Within HSE06 on r2SCAN geometries, an In atom (bonded to 6 O; 2.59 Å from the defect) at an O vacancy holding two H (charge +2; as one H on metal and a hydroxyl; the missing O was bonded to 2 Ga and 2 Zn; nearest metals Ga at 1.8 Å, Ga at 1.9 Å, Zn at 2.6 Å, Zn at 3.4 Å and Zn at 3.6 Å) in a-InGaZnO$_4$ (low density, 5.24 g/cc) (remark: such values missed their lab check, which had only other elements; a learned potential made the glass; includes a lasting rearrangement of the glass; the sign means little, as η is near 1) is found to have an indium-115 quadrupolar coupling C_Q of 145 MHz.